Within r2SCAN on HSE06 geometries, the Ga-H pair (Ga_Sn–H_i) in rutile stannic oxide (P42/mnm) (charge +1, spin 1/2, about C1 symmetry, nucleus: Sn with 6 O at 2.06 to 2.08 Å, 4.67 Å from the atom with the most spin) (remark: the isotropic part lacks core polarization) is found to have an a_iso(¹¹⁹Sn) of 22.3 MHz and a ¹¹⁹Sn dipolar hyperfine coupling T (A∥ = a_iso + 2T) of 0.48 MHz.
Within DD-PBE0 on HSE06 geometries, the Al-Sn pair (Al_Hf–Sn_Hf) in baddeleyite-type hafnium dioxide (charge 0, spin 1/2, about C1 symmetry, nucleus: Sn with 7 O at 2.03 to 2.37 Å, part of the defect, 2.28 Å from the atom with the most spin) (remark: a lower, rearranged state exists; the isotropic part lacks core polarization) is found to have an a_iso(¹¹⁹Sn) of 77.3 MHz and a ¹¹⁹Sn dipolar hyperfine coupling T (A∥ = a_iso + 2T) of 4.02 MHz.